DFT results

When a N monovacancy neighboring O substituting for N in α-GaN (total spin moment of 1 μB in the +1 charge state and 0 μB in the 0 charge state) is calculated with HSE06 + one-dimensional multiphonon theory (remark: such values missed their lab check badly, and real capture can be far faster), the electron-capture cross section of the +1 charge state at room temperature, direct multiphonon process is 2e-14 cm², the electron-capture cross section of the +1 charge state at 150 K, direct multiphonon process is 4.7e-14 cm², the electron-capture cross section of the +1 charge state at 450 K, direct multiphonon process is 1.1e-14 cm², the nonradiative electron capture coefficient at room temperature, direct multiphonon emission, for a center initially in charge state +1 is 5.1e-07 cm³/s and the Ea of the electron capture cross section around 300 K, defect initially in charge state +1 is -0.03 eV.

When the reactant-complex minimum on the gas-phase potential energy surface for the oxidative addition CoCl2 + SiH2Cl2 → Co(SiH2Cl)Cl3 (quartet PES) is calculated with ωB97M-V//ωB97X-D3(BJ) (remark: not checked against measurements), the H − H(separated reactants) at 298 K is -37.2 kJ/mol.

We ran r2SCAN on r2SCAN+rVV10 geometries on a surface Mo atom (bonded to 10 Mo, and to O of the adsorbate; 0.1 Å above the adsorbate-free surface's top heavy atom; one of 4 alike) beside intact adsorbed Ti(OiPr)4 on bare Mo(110) (coverage 0.65 per nm²) and found that its Bader charge on Mo in the ground state is 0.14 e, its Q_Bader of Mo (final state, incl. core-hole charge) is -0.28 e and its spread of the Mo 3d5/2 initial-state shifts across like atoms (highest minus lowest) is 0.23 eV.

We ran HSE on interstitial Cu neighboring N substituting for O in monoclinic HfO2 (charge +1, spin 1/2, on the O site with 3 Hf at a mean 2.08 Å, about C1 symmetry, nucleus: Hf with 7 O at 2.04 to 2.23 Å and 1 Cu at 2.54 Å, 2.54 Å from the atom with the most spin) (remark: hardly checked against measurements for such a metal; the isotropic part lacks core polarization) and found that its ¹⁷⁷Hf isotropic hyperfine parameter a_iso is -5.25 MHz and its ¹⁷⁷Hf anisotropic hyperfine parameter b (A∥ = a + 2b) is -0.30 MHz.